Computed values

Calculations on AgSc$_{4}$AlSe$_{8}$ [P$\bar{4}$2m, no. 111] with SevenNet-l3i5 (machine-learned potential) yield a G$_{H}$ of 6.66 GPa, a Young's modulus E in the Hill approximation of 16.94 GPa, a stiffness matrix element C11 of 22.06 GPa, a stiffness matrix element C12 of 10.66 GPa, a stiffness matrix element C13 of 7.52 GPa and a stiffness matrix element C33 of 17.13 GPa.
With PET-MAD-S 1.6 (machine-learned potential), we obtain for CsLiHgTe$_{2}$ [Cmme, no. 67] a G$_{H}$ of 7.60 GPa, a Young's modulus E in the Hill approximation of 19.32 GPa, a VRH Poisson's ratio of 0.271, a polycrystalline longitudinal sound velocity of 2.129 km/s, a polycrystalline shear wave velocity of 1.192 km/s and a Debye temperature (elastic) of 118.6 K.